GGA-PBEsol gives Hf$_{Ti}$ in TiSi in Cmmm (sublattice concentration 1/16) a density of electronic states g(E) within roughly 0.4 eV on either side of the Fermi level of 0.590 states/eV per atom.
PET-MAD-S 1.6 (machine-learned potential) gives YTi2AlN4 in P-42m a bulk modulus of 176 GPa.
SevenNet-0 (machine-learned potential) gives monoclinic Nb$_{6}$C$_{5}$ in C2/m a heat of formation of -0.57 eV/atom.
DFT-LDA predicts that a 2D sheet of B$_{2}$O$_{3}$ in R-3c (2-layer stack) has a VBM depth below vacuum of 7.45 eV.
PET-OMat-S+D3(BJ) (machine-learned potential) predicts that InGaP$_{2}$ (100) in Pmn2$_{1}$ (8.0 Å thick layer) has a γ$_{surf}$ of 0.88 J/m².
PBE+D3(BJ) gives a 2D sheet of 1T-HfSe$_{2}$ (2-layer stack) a mean nearest-neighbour distance of 2.673 Å, a thickness excluding van der Waals radii of 9.271 Å and a mean interlayer spacing ⟨d⟩ of 6.103 Å.
r²SCAN gives Ni substituting for Co in HfCo2 in Fd-3m (1 in 16) a density of electronic states g(E) within roughly 0.4 eV on either side of the Fermi level of 0.794 states/eV per atom, a spin polarisation near the Fermi level of -31.27 % and a largest single-site spin moment (m$_{max}$) of 1.281 μB.
GGA-PBE gives Ge$_{Al}$ (next to 8 Al, 2 Nb and 2 Ta) in TaNbAl$_{6}$ in C2/m (5.56% Ge-doped) an a of 9.442 Å, a b of 3.852 Å, a lattice parameter c of 7.702 Å, an average distance from the dopant site to its 12 nearest neighbors of 2.840 Å and a change in average atomic volume of 0.096 %.
rSCAN predicts that LiScO$_{2}$ (001) in P4$_{1}$2$_{1}$2 (4.9 Å thick layer) (remark: doubtful: it includes the strain energy of another functional's geometry) has a γ$_{surf}$ of 1.35 J/m².
MACE-MPA-0 (machine-learned potential) gives v$_{V}$ (q = 0) in Ta$_{2}$VB$_{6}$ in R-3m (relative to the pure elements, supercell of 36 atoms) a formation enthalpy of 2.55 eV.
GGA-PBEsol gives the (100) surface of InBi in P4/nmm (12.2 Å film) a γ$_{surf}$ of 0.50 J/m².
r²SCAN predicts that the (110) surface of TaVC2 in P4/mmm (10.8 Å film) (remark: doubtful: it includes the strain energy of another functional's geometry) has a γ$_{surf}$ of 1.47 J/m².
GGA-PBEsol gives ScInGaN$_{3}$ in P3m1 an a of 3.167 Å and a lattice parameter c of 7.641 Å.
GGA-PBE predicts that a thin (100)-oriented layer of Mg$_{3}$H$_{2}$Cl$_{4}$ (about 7 Å thick, orientation given in the ordered crystal's axes, with iodine in place of the outermost chlorine) has a theoretical electronic band gap of 2.49 eV.
GGA-PBEsol predicts that a 2D sheet of HfS$_{2}$ has an a of 3.597 Å, a mean nearest-neighbour distance of 2.533 Å, a thickness excluding van der Waals radii of 2.900 Å and an average distance between S and its 3 nearest neighbours of 2.533 Å.
GGA-PBEsol gives HfPtGe$_{2}$ (100) in Pmn2$_{1}$ (3.8 Å thick layer) a conduction band minimum below the vacuum level of 4.12 eV.
r2SCAN+rVV10 gives the (110) surface of tetragonal CrB in I41/amd (4.1 Å film) (remark: doubtful) a WF of 5.10 eV. Experimentally, CrB (Cmcm) has a work function of 3.03 eV (298 K).
PBEsol+D3(BJ) gives the (11-20) surface of Hg2ZnS2Se in P3m1 (8.3 Å film) a VBM depth below vacuum of 5.72 eV.
HSE06@PBE gives the (110) surface of 3C-SiC in F-43m (4.6 Å film, hydrogen-capped) a VBM depth below vacuum of 5.87 eV.
DFT-LDA gives a neutral N vacancy (next to 5 Ti and 1 Zr) in ZrTi4N5 in I4/m (30-atom cell, from the pure elements) (remark: doubtful: it includes the strain energy of another functional's geometry) a formation enthalpy of 3.60 eV.
WC gives beta-Si$_{3}$N$_{4}$ (0001) (4.4 Å thick layer) a conduction band minimum below the vacuum level of 4.77 eV. Measurements on Si3N4 (amorphous) find an electron affinity of 2 eV.
DFT-LDA predicts that Mg$_{2}$SiSe$_{6}$S in R3 has a theoretical smallest direct gap of 0.854 eV.
rSCAN gives the (11-20) surface of Al2AsP in P3m1 (9.8 Å film) a VBM depth below vacuum of 5.86 eV.
MACE-MPA-0 (machine-learned potential) predicts that Mn$_{2}$SbBi in P-6m2 has a C$_{44}$ of 56.36 GPa.
GGA-PBEsol gives a (100) film of W2Mo3 (about 13 Å thick ({211} on the underlying cubic axes)) a density of electronic states g(E) within roughly 0.2 eV on either side of the Fermi level of 0.745 states/eV per atom.
GGA-PBE predicts that BaRu$_{2}$P$_{2}$ in I4/mmm has a density of electronic states g(E) within roughly 0.4 eV on either side of the Fermi level of 0.340 states/eV per atom.
GGA-PBEsol predicts that zinc substituting for gallium (Zn$_{\mathrm{Ga}}$) in ordered In$_{0.25}$Ga$_{0.25}$Al$_{0.5}$N in #111 (+1% biaxial strain in the (001) plane, 1/4 doping) has an a of 4.607 Å, a lattice parameter c of 4.516 Å, an average distance from the dopant site to its 4 nearest neighbors of 2.043 Å and a change in average atomic volume of 0.540 %.
HSE06@PBE gives a thin (001)-oriented layer of MgS (roughly 10 angstroms thick) a VBM depth below vacuum of 6.23 eV.
r²SCAN predicts that V$_{P}$ (q = 0) in B$_{6}$P in R-3m (P-rich limit, 28-atom supercell) (remark: doubtful: it includes the strain energy of another functional's geometry) has a formation enthalpy of 6.64 eV.
GGA-PBE predicts that P$_{C}$ in Hf$_{4}$C$_{3}$N in Pm-3m (sublattice concentration 1/12) has an a of 4.661 Å, an average distance from the dopant site to its 6 nearest neighbors of 2.452 Å and a change in average atomic volume of 2.731 %.
GGA-PBEsol gives V$_{F}$ (q = 0) (10-fold site) in CaSrF$_{4}$ in R-3m (relative to the pure elements, supercell of 24 atoms) a formation enthalpy of 6.55 eV.
WC predicts that TiGeO$_{4}$ (010) in Cmmm (6.4 Å thick layer) has a VBM depth below vacuum of 7.82 eV.